Q: What does PET-OMAD-S (machine-learned potential) give for neutral antisite Pb on the Se sublattice in Pb7S5Se2 (space group I4/mmm) (28-atom cell, from the pure elements)?
A: The E_form is 1.88 eV.

Task: estimate the LDA result for a neutral Ca vacancy in Ca2CoIn8 (space group P4/mmm) (33-atom cell, from the pure elements) (remark: doubtful: it includes the strain energy of another functional's geometry).
Answer: E_form 2.43 eV

Task: estimate the HSE06 result for a neutral O vacancy (site 2 of 3) in Sr3OsO6 (space group P-1) (30-atom cell, from the pure elements) (remark: doubtful: it includes the strain energy of another functional's geometry).
Answer: E_form 2.28 eV

Q: What does LDA give for neutral antisite S on the Ni sublattice in thiospinel nickel cobalt sulphide (28-atom cell, from the pure elements) (remark: doubtful: it includes the strain energy of another functional's geometry)?
A: The E_form is 2.41 eV.

Q: What does HSE06 give for a neutral native W interstitial in ZrWN2 (space group P-6m2) (32-atom cell, from the pure elements) (remark: doubtful: it includes the strain energy of another functional's geometry)?
A: The E_form is 3.68 eV.

Task: estimate the PBEsol result for a neutral La vacancy (site 1 of 2) in SrLa2ZrO6 (space group R3) (70-atom cell, from the pure elements).
Answer: E_form 11.97 eV

Q: What does HSE06 give for a neutral O vacancy (site 2 of 7) in MgCdZn5O7 (space group R3m) (42-atom cell, from the pure elements)?
A: The E_form is 4.08 eV.

Q: What does PET-OMat-S (machine-learned potential) give for neutral antisite Ta on the Ti sublattice (site 1 of 2) in Ti4TaNb3C8 (space group C2/m) (48-atom cell, from the pure elements)?
A: The E_form is 0.42 eV.